First-principles data

r²SCAN run on a-InGaZnO4 (cooling rate 270 K/ps), Zn atom (bonded to 4 O at 1.92 to 2.17 Å), defect-free, melt-quenched sample 1 (remark: such values missed their lab check; a learned potential made the glass) finished: quadrupole coupling C_Q of ⁶⁷Zn = 28.3 MHz, field-gradient asymmetry η = 0.49
r²SCAN on r²SCAN+rVV10 geometries run on (101) face of alpha-cristobalite SiO2 carrying 4.9 hydroxyls per square nanometre as single silanols, N atom (in C10H23MoN3; bonded to 2 C and Mo) of the adsorbed product of the step O-Mo(NtBu)2(NMe2)* + O → O-Mo(NtBu)2(NMeCH2)* + OH (earlier: Mo(NtBu)2(NMe2)2 binds at O-H and loses NMe2 as HNMe2), 0.61 nm⁻² coverage (remark: the product may have lower forms) finished: Bader charge of N (ground state) = -1.31 e, Bader charge of N (with the core hole, counting its charge) = -1.24 e, adsorbate's gain of Bader electrons with the core hole (which overstates the charge transfer) = 0.17
r²SCAN+rVV10//rev-vdW-DF2 run on elementary step CH3CHCH2* → CH2CHCH2* + H* on CoSi(100) (Co/Si termination, Si precoverage 15.4 nm⁻²), 1.17 nm² surface supercell (remark: the same calculation in rev-vdW-DF2 missed its lab check on clean surfaces' barriers; the barrier may be too high, as the path starts above the reactants' lowest state; the surface itself rearranges; the layer rearranges into a higher form than its reference, and a lower one may exist; the slab's lower magnetic state isn't used) finished: energy of the transition state relative to the gas-phase reactant = -0.05 eV, energy of the transition state less that on the clean surface, both relative to the gas = 0.88 eV
LC-ωPBE-D3(BJ)/SMD//B3LYP-D4 run on aqueous reaction with reactants H2O and SiH2(SiH3)2 and products SiH2(OH)(SiH3) and SiH4, undissociated solutes at 1 mol L⁻¹ in pure water, no explicit solvent molecules (remark: checked against only a few measurements) finished: Gibbs energy of reaction at 25 °C = -58.8 kJ/mol
RPBE//rev-vdW-DF2 run on RuO adsorbed on Ru(0001) with an O precoverage of 3.9 nm⁻², 1.02 nm² surface supercell (remark: the same calculation in rev-vdW-DF2 missed its lab check on clean surfaces) finished: formation energy (against Ru(s), H2O(g) and H2(g)) = 1.95 eV, change in adsorption energy from the clean surface (positive if weaker) = 0.74 eV
RPBE ΔSCF on r²SCAN+rVV10 geometries run on pristine C54 TiSi2(001), surface Ti atom (bonded to 7 Si, and to O of the adsorbate; 0.1 Å above the adsorbate-free surface's top heavy atom; one of 2 alike) beside intact adsorbed RuO4, 0.64 nm⁻² coverage (remark: its lab check passed, but had no case like this; the thin slab distorts; the surface is metastable, as it has a lower form; partly dissociated, with a bond stretched by over 18%; at best metastable, as a reacted form is lower; a bond of the surface opens) finished: core-level Ti 2p3/2 binding-energy shift (relative to the substrate's own line) = 0.75 eV
rev-vdW-DF2 run on 6-atom Cu cluster on CH3-covered Si(111) with full coverage of one CH3 on each top-layer Si atom, most favorable adsorption geometry found, cluster unreacted with the surface (remark: the same calculation in r2SCAN+rVV10 missed its lab check; an atom lies within the surface; includes the cost of raising sunken adatoms to the surface) finished: binding energy per atom against isolated adatoms (positive if bound) = 0.24 eV
PBEsol + Landauer transport run on C at an interstitial position in the asymmetric Σ33 interface between (-2 -13 5)- and (-3 -3 2)-faced bcc Mo grains, 33.6° misorientation, MLFF-screened site, rank 1 out of 76 counting from the most stable, areal solute concentration 0.72 atoms/nm² (remark: the same calculation in r2SCAN missed its lab check on pure metals' clean boundaries) finished: specific resistance added to the clean boundary's = 0.032 fΩ m², specific resistance = 0.845 fΩ m², mean electron reflection probability (incident from the (-2 -13 5) grain) = 51.9 %, mean electron reflection probability (incident from the (-3 -3 2) grain) = 51.1 %, Landauer conductance per area = 0.6091 ×10¹⁵ S/m²